Calculated properties

At the r2SCAN meta-GGA level, Ca₃Ni₆GaB₂ (R3̄m) shows a states at the Fermi level of 0.50 per eV per atom.
According to r2SCAN meta-GGA, Ti₃Al₂O (P4₁32) has a states at the Fermi level of 0.37 per eV per atom.
At the r2SCAN meta-GGA level, BaZnAlSi₂ (I4̄m2) shows a states at the Fermi level of 0.39 per eV per atom.
According to r2SCAN meta-GGA, Ca4AgIn12 (Im-3m) has a states at the Fermi level of 0.44 per eV per atom.
According to r2SCAN+rVV10, CrGeOS (Amm2) has a states at the Fermi level of 0.21 per eV per atom.
According to r2SCAN meta-GGA, Ni5Cu2Zn2 (P-1) has a states at the Fermi level of 0.87 per eV per atom.
According to r2SCAN meta-GGA, cubic Laves phase ThMg₂ has a states at the Fermi level of 0.84 per eV per atom.
At the r2SCAN meta-GGA level, Ba3CaPd8 (R3m) shows a states at the Fermi level of 0.31 per eV per atom.
According to r2SCAN meta-GGA, Sc3Cu2Au (P4/mmm) has a states at the Fermi level of 0.62 per eV per atom.
At the r2SCAN meta-GGA level, AgZn₃ (P6₃/mmc) shows a states at the Fermi level of 0.21 per eV per atom.
According to r2SCAN meta-GGA, MgAgAl₄ (C2/m) has a states at the Fermi level of 0.32 per eV per atom.
At the r2SCAN meta-GGA level, BaIn2GaSn (Imm2) shows a states at the Fermi level of 0.26 per eV per atom.
At the r2SCAN meta-GGA level, Ba2PtRhN2 (Pmmm) shows a states at the Fermi level of 0.31 per eV per atom.
According to r2SCAN meta-GGA, Ba2Mg2Zn (C2/c) has a states at the Fermi level of 0.77 per eV per atom.
According to r2SCAN meta-GGA, BaAu₃Ge (P4/nmm) has a states at the Fermi level of 0.49 per eV per atom.
According to r2SCAN meta-GGA, LaNiAl2 (Cmcm) has a states at the Fermi level of 0.51 per eV per atom.
At the r2SCAN meta-GGA level, Ti₂BiSe (P2₁/c) shows a states at the Fermi level of 0.25 per eV per atom.
According to r2SCAN+rVV10, Sn₂AsTe (R3̄m) has a states at the Fermi level of 0.54 per eV per atom.
At the r2SCAN+rVV10 level, Dy₅Bi₃ (Pnma) shows a states at the Fermi level of 0.68 per eV per atom.
At the r2SCAN meta-GGA level, BaSr₅Pt₃ (P2/m) shows a states at the Fermi level of 0.30 per eV per atom.
According to r2SCAN meta-GGA, Ti₄Cr₂In₅ (P2/m) has a states at the Fermi level of 0.45 per eV per atom.
At the r2SCAN meta-GGA level, La8ZnIn3 (Cmc21) shows a states at the Fermi level of 1.11 per eV per atom.
According to r2SCAN meta-GGA, La₂FeCoSi₂ (P4̄m2) has a states at the Fermi level of 0.46 per eV per atom.
At the r2SCAN meta-GGA level, SrNiGe₂ (Cmcm) shows a states at the Fermi level of 0.51 per eV per atom.
At the r2SCAN meta-GGA level, Hf6MnZn5 (Immm) shows a states at the Fermi level of 0.39 per eV per atom.
At the r2SCAN meta-GGA level, Ag₂CuGeSe₄ (I4̄) shows a states at the Fermi level of 0.79 per eV per atom.
According to r2SCAN meta-GGA, Ba₆Ag₅Au (Cmmm) has a states at the Fermi level of 0.93 per eV per atom.
According to r2SCAN meta-GGA, ScMg4Zn5 (P4/mmm) has a states at the Fermi level of 0.36 per eV per atom.
According to r2SCAN meta-GGA, AlTi₃N₂ MAX phase has a states at the Fermi level of 0.50 per eV per atom.
At the r2SCAN meta-GGA level, LaScZn (P4/nmm) shows a states at the Fermi level of 0.77 per eV per atom.
At the r2SCAN meta-GGA level, Y₂CoPt₄Ga₃ (P4̄m2) shows a states at the Fermi level of 0.46 per eV per atom.
At the r2SCAN meta-GGA level, Ni₈As₂P (C2/m) shows a states at the Fermi level of 0.41 per eV per atom.